DFT results

At the HSE06-D3(BJ)//r2SCAN+rVV10 level, the reaction [C4H9S]* + HfCl4 → Cl* + [C4H9S]HfCl3 at a full inhibitor layer of butanethiol (bound by BuSH + OH* → C4H9S* + H2O; 3.3 per nm²), less one molecule per cell, on a-HfO₂ (6.7 OH/nm²) (1.19 nm² cell) (remark: not checked against measurements; one patch of a glass that a learned potential made; the separated products may be too high) shows a reaction energy including product desorption, relative to the separated reactants of 0.71 eV.
At the rev-vdW-DF2 level, splitting of SiF₂CH₃* into co-products CH₃* and SiF₂* on the (110) face of molybdenum (remark: not checked against measurements) shows a reaction energy E_rxn, non-interacting separate adsorbates of -0.14 eV.